First-principles data

* amorphous In-Ga-Zn oxide (In:Ga:Zn = 5:1:3), O atom (bonded to 3 In and 1 Zn at 2.07 to 2.29 Å), defect-free, quenched sample 6: r²SCAN with semicore states (remark: such values missed their lab check; a learned potential made the glass) ¹⁷O quadrupolar coupling constant C_Q 3.78 MHz
* amino-functionalized (001) facet of monoclinic-phase HfO2, carrying 3.8 NH2 bridges and 3.8 OH bridges per nm², F atom (in F2N; bonded to N; F-N 1.39 Å) of reacted NF3 (split into F2N (on N) and F (on Hf)), coverage 0.95 per nm²: HSE06 ΔSCF on r²SCAN+rVV10 geometries (remark: its lab check passed, but had no case like this; the surface is metastable, as it has a lower form; other products may be lower; less sure, as electrons probably drifted into a level that the hole pulls down) F 1s BE (vs. E_vac of the adsorbate-free surface, one-point calibration to experiment) 692.35 eV
* zinc-blende SiC, Ag substitutional on Si, 3C polytype, charge -2, spin 1/2, about C3v symmetry, nucleus: C with 3 Si at 1.83 to 1.84 Å and 1 Ag at 2.16 Å, with the most spin: r²SCAN on HSE06 geometries (remark: in a test radical the isotropic part was over 25% off the all-electron value) isotropic HFCC for ¹³C 69.9 MHz, b(¹³C) (where A∥ = a + 2b) 39.0 MHz
* CaF2 [Fm-3m], Ga on Ca's site next to a vacancy of Ca, in the lowest form on its migration path: r2SCAN meta-GGA (remark: a rival form or path lies close; not checked against measurements) relaxation volume in charge state -1 with the Fermi level at the valence band maximum 8.1 Å³, charge-state -1 relaxation volume, Fermi level pinned to the conduction band edge -2.6 Å³
* N grain boundary diffusion along the Σ9 (221)[1-10] symmetric tilt boundary in fcc Rh: DFT (PBEsol) (remark: the same calculation in r2SCAN missed its lab check) N interstitial migration barrier along [1-10] 0.65 eV, N interstitial migration barrier along [11-4] 1.74 eV
* bare amorphous Al2O3, etch step *AlBr + HBr(g) → *AlBr-Br + H (on 1 Br) (HBr splitting its H-Br bond; once the site has reacted with 1 HBr), at a site with one Al that starts bonded to O at 1.71, O at 1.79, O at 1.82 and Br at 2.27 Å, 1.11 nm² cell: RPBE//r²SCAN+rVV10 (remark: not checked against measurements; one patch of a glass that a learned potential made; other bonds change too; the product isn't quite the equation's) product energy relative to the separated reactants -0.09 eV
* As DB (backed by 2 Ga) near the Al2O3/GaAs(001) interface (As-terminated GaAs), 0.7 Å into the GaAs from interface 1, the upper As-terminated (001) face of GaAs against Al2O3, total charge -1, reaction: As-H + H in a bond of the channel → bare As + H2: HISS (remark: one path at one site in one model; the bonds that change differ from those named; the H2 is bound to the site; an end point may not be fully relaxed; more than one step, with one saddle converged; the path dips below its end; not checked against measurements) reverse activation energy 0.49 eV
* clean W(110) surface after addition of 7.1 Cl/nm², recoil ejection of W from the surface, kick along the outward normal to the W atom, which has 10 W-W and 2 W-Cl bonds to the surface and lies 1.93 Å below the highest atom, 0.85 nm² cell at 0 K, one trajectory after a recoil of 13.18 eV, the departing fragment being the kicked atoms with any ligands that hung on them, less any that have broken away: r²SCAN molecular dynamics kinetic energy of the departing fragment along the surface normal at t = 157.51 fs 1.48 eV, kinetic energy of the departing fragment along the surface normal at t = 202.17 fs 1.03 eV, kinetic energy of the departing fragment along the surface normal at t = 260.22 fs 0.43 eV, kinetic energy of the departing fragment along the surface normal at t = 367.31 fs 0.12 eV
* amorphous In-Zn-O with In:Zn = 2:1, O atom (bonded to 2 In and 1 Zn; to 2 In and 2 Zn without the defect; 3.13 Å from the defect) at interstitial H (charge -1; as a hydroxyl; nearest metals In at 2.4 Å, In at 2.7 Å, In at 2.7 Å, In at 3.3 Å and In at 3.4 Å): HSE06 on r²SCAN geometries (remark: such values missed their lab check; a learned potential made the glass; it may ionize in a larger cell; metals trap two of the electrons, and in HSE06 such forms are almost never as stable as charge +1) ¹⁷O quadrupolar coupling constant C_Q 2.99 MHz
* O vacancy near the interface of SiO2 on Si0.75Ge0.25(110) strained to Si, 2.4 Å into the amorphous SiO2 from interface 1, at a site bonded to 2 Si: HISS (remark: one site in one model; one charge is only metastable; the same calculation in HSE06 missed its lab check) defect transition level (+1/0) above EV of Si0.75Ge0.25 -2.41 eV
* bare monoclinic ZrO2(-111), C atom (bonded to 2 H, C and Al, and to Zr of the surface) of intact adsorbed AlEt3, coverage 0.75 per nm²: r²SCAN on r²SCAN+rVV10 geometries Bader effective charge of carbon in the ground state -0.68 e, net Bader charge of the core-ionized carbon atom, core-hole charge included -1.33 e, extra electrons in the adsorbate's Bader volumes with the core hole relative to the ground state (overestimate of charge transfer) 0.18
* non-crystalline InGaZnO4 carrying 6.9 OH per nm² of surface, N atom (in C11H24N3Zr; bonded to 2 C and Zr, and to Ga of the surface) of reacted ZrCp(NMe2)3 (turned into C11H24N3Zr (with H from the slab, on Ga and O)), coverage 0.86 per nm²: HSE06 ΔSCF on r²SCAN+rVV10 geometries (remark: not checked against measurements; one small patch, and a learned potential made the glass; the surface is metastable, as it has a lower form; other products may be lower) N 1s core-level binding-energy shift relative to N bonded to 2 C and Zr in gaseous ZrCp(NMe2)3, averaged over 3 such atoms 1.01 eV